DFT results

- Ti$_3$WAl$_4$ (C2/m, #12): r2SCAN+SOC volume 15.7 Å³ per atom